Computed values

formula & system & functional & remark & ΔWF upon coating (vacuum-level offset, band bending not included) [eV] \\
\hline
hydroxylated α-Al2O3(0001), with 15.3 bridging OH per nm² & ordered monolayer of the aminosilane C16H21NSi (O-H* + R-SiMe2(NMe2) → O-SiMe2R* + HNMe2, R = biphenyl-4-yl), 2.04 molecules per nm², 2 per cell & r2SCAN+rVV10 on rev-vdW-DF2 geometries & this kind of calculation missed its lab check; such changes were mostly too negative & 0.52 \\